PdNi₅Se₈ (I4̄m2), neutral vacant Ni site (VNi) (4-fold site), 28 atoms/cell by OFR2 → density of states within about 0.4 eV of the Fermi level 0.571 states/eV per atom
Ti2GaN (P63/mmc), Sb substituting for Ti, 1 in 16 by r2SCAN meta-GGA → substitution energy 5.1 eV
Ti₆Cr₂C₃N₅ (P1), neutral vacant Ti site (VTi) (site 1 of 6), 32 atoms/cell by DFT (PBEsol) → density of states within about 0.4 eV of the Fermi level 0.389 states/eV per atom, spin polarisation near the Fermi level 11.85 %, net spin moment of the cell 4.429 μB, largest spin moment on one atom 1.783 μB
Fe₂Co₄CGe₂ (I4/mmm) by DFT (PBEsol) → volume 10 Å³ per atom
(110) half-Heusler TiNiGe surface, t_film = 11.9 Å by MACE-MPA-0 (machine-learned potential) → surface energy 1.8 J/m²
SbAsTe₃ (C2/m), sheet, N = 2 layers by r2SCAN+D3(BJ) → electron affinity 4.3 eV
(112̄0) Hf₄ZnInC₂ surface (P6̄m2), t_film = 4.9 Å by HSE06 hybrid DFT (remark: doubtful: it includes the strain energy of another functional's geometry) → surface energy 2.3 J/m²
InSn3Bi (P21/m) by DFT (PBEsol) → volume 27 Å³ per atom
Bi₂STeI₂, neutral vacant Bi site (VBi) (next to 3 I, 2 S and 1 Te) in a sheet, 36-atom host supercell, chemical potentials taken from the elemental phases by HSE06 hybrid DFT → formation energy 2.2 eV
Rh2NiZn4 (I4/mmm), Al substituting for Zn, 1 in 16 by vdW-DF2 → density of states within about 0.4 eV of the Fermi level 0.255 states/eV per atom
KLiRhF6 (P312), (11-20) surface, 7.8 Å film by SevenNet-0 (machine-learned potential) → surface energy 0.6 J/m²
Sr₃Pd₂Al₉ (Immm), Sn-on-Al substitution (SnAl) (4-fold site), 5.56% Sn doping by DFT-LDA → density of states within about 0.4 eV of the Fermi level 0.408 states/eV per atom
(010) ordered Rb₀.₅K₀.₅C surface (Pnma), t_film = 11.4 Å by r2SCAN+D3(BJ)-ATM → ionization energy 3.7 eV
Ti5MoSe8 (P1), far pair by HSEsol (remark: doubtful: it includes the strain energy of another functional's geometry) → interaction energy of the pair (negative for attraction) -0.100 eV
V₄N₂PAs (P6̄m2) by r2SCAN meta-GGA → formation energy -0.9 eV per atom
HfNbCSn (P63mc), (10-10) surface, 8.4 Å film by r2SCAN meta-GGA → density of states within about 0.2 eV of the Fermi level 0.661 states/eV per atom
K2IrF6 (P-3m1), neutral H interstitial, 27-atom cell, from the pure elements by SevenNet-0 (machine-learned potential) → formation energy -0.6 eV
Ba3In5 (P63/mmc), neutral Ba vacancy (14-fold site), 32-atom cell by HISS → density of states within about 0.4 eV of the Fermi level 0.436 states/eV per atom
Lu₂BiO₂, (101) film, about 7 Å thick, orientation given in the ordered crystal's axes, with lanthanum in place of the outermost lutetium by DFT (PBEsol) (remark: doubtful) → work function 1.9 eV
Ti₂As (P31m), neutral vacant Ti site (VTi) (12-fold site), 54 atoms/cell by r2SCAN meta-GGA → mean outward shift of the defect site's first shell of neighbours -0.073 Å, largest shift of a host atom 0.406 Å
NaAgGa₂Se₄ (I4̄) by DFT-LDA (remark: doubtful: the cell and its end members may not have kept one structure) → energy of mixing from AgGaSe2 and NaGaSe2 in the I-42d structure 14.34 meV/atom
Rb₅CuBiSb (R3m) by AM05 → formation energy -0.3 eV per atom
(010) YRh₂Bi₂ surface (Pmmn), t_film = 7.1 Å by HSE06 hybrid DFT → calculated band gap 0.0 eV
(101) scheelite lanthanum orthoniobate surface, t_film = 9.7 Å by r2SCAN+rVV10+SOC → ionization energy 5.6 eV